Computed values

Formula, Space group, Theory, Remark, Structural energy difference relative to the Cc form [meV atom⁻¹]
zinc blende SiGe, -, GGA-PBE, -, 10.32
Janus SnSSe, -, rSCAN, doubtful: it includes the strain energy of another functional's geometry, -45.63
fluorite-type silica, -, PBE+D2, doubtful: it includes the strain energy of another functional's geometry, 1192
LiAsSe2, P4/mmm, r2SCAN+D3(BJ), doubtful: it includes the strain energy of another functional's geometry, 119.5